Computed values

r²SCAN run on monoclinic hafnium(IV) oxide, lanthanum–copper defect pair (La_Hf–Cuᵢ), most stable configuration of each charge state (remark: not checked against measurements) finished: P_min (q = +2, E_F at VBM), lowest principal value of the elastic dipole tensor P_ij (P > 0 for expansion) = 24.5 eV, middle principal elastic dipole moment at charge +2, Fermi level at VBM (sign convention: positive expands the crystal) = 29.9 eV, elastic dipole tensor, max. principal value (q = +2, E_F at VBM, > 0 for expansion) = 32.7 eV
RPBE ΔSCF on r2SCAN+rVV10 geometries run on Cu(111) (clean surface), Cl atom (in Cl4W; bonded to W, and to 2 Cu of the surface) of the adsorbed product of the step WCl5 → WCl4* + Cl*, θ = 1.14 nm⁻² (remark: not checked against measurements; may be in another magnetic state; the product may have lower forms) finished: ΔBE(Cl 2p3/2) vs. Cl bonded to H in HCl(g) (adsorbate-free surface work function Φ added) = -4.31 eV
HSE06 run on Ga vacancy with added 2 H near the interface of SiO2 on the polar faces of GaN, 3.3 Å into the GaN from its (0001) gallium-face interface with SiO₂ (interface 1) (remark: one site in one model) finished: total spin moment in charge state 0 = 1 μ_B, peak single-atom spin from Hirshfeld population analysis, on N, in the 0 charge state = 0.74 μ_B
DD-PBE0 on HSE06 geometries run on sapphire (aluminum(III) oxide), molybdenum substituting for aluminum (Mo_Al), charge +1, spin 1, about C1 symmetry, nucleus: Mo with 6 O at 1.94 to 2.05 Å, part of the defect and with the most spin (remark: not checked against measurements) finished: ⁹⁵Mo quadrupolar coupling constant C_Q = -9.09 MHz
r2SCAN+rVV10 run on galena (lead monosulfide), iridium substituting for lead (Ir_Pb) finished: shortest Ir–S bond length, q = +1 = 2.45 Å, displacement of Ir from the lattice site in charge state +1 = 0.01 Å, shortest Ir–S bond length, q = -3 = 2.31 Å, displacement of Ir from the lattice site in charge state -3 = 1.96 Å
PBE0-D3(BJ)//ωB97X-D3(BJ) run on post-reaction complex of the ligand exchange RuCl₄ + Zn(C₂H₅)₂ → Ru(C₂H₅)Cl₃ + Zn(C₂H₅)Cl in the gas phase, spin multiplicity 1 (remark: not checked against measurements; a ground state's spin is unsure) finished: ΔH(298 K) relative to separated reactants = -224.1 kJ mol⁻¹
harmonic transition-state theory on r2SCAN+rVV10//rev-vdW-DF2 run on dissociation of Ru(acac)3* into Ru(acac)2* and acac* on Ru(0001) with 12.6 preadsorbed Si atoms per nm², 1.59 nm² cell, acac: acetylacetonate (remark: the same calculation in rev-vdW-DF2 missed its lab check on clean surfaces' barriers; the layer has a lower arrangement that the search missed; the search may have missed a lower arrangement of the layer; the path may rise further; only an estimate, as no saddle converged; may be too fast, as any rise to the separated fragments isn't counted) finished: log10 of the reactive sticking probability at 300 °C = -5.0
r2SCAN+rVV10 run on amorphous Si3N4 with 4.3 F and 4.3 NH per nm², etch step (*N)2(*NH)SiF + COF2(g) → (*N)2SiF2 + *NH(COF) (COF2 breaking the Si-N back bond (to *NH)), at the Si that starts bonded to F at 1.59, N at 1.69, N at 1.80 and N at 1.84 Å, whose 1.69 Å bond breaks, 1.16 nm² cell (remark: one patch of a glass that a learned potential made; one site of one small amorphous model; the surface is metastable, as it has a lower form) finished: zero-point energy correction to the barrier relative to the adsorbed reactant = 0.00 eV, zero-point vibrational energy (ZPVE) contribution to the transition state energy relative to isolated reactants = 0.03 eV, ZPE(adsorbed reactant state) − ZPE(separated reactants) = 0.03 eV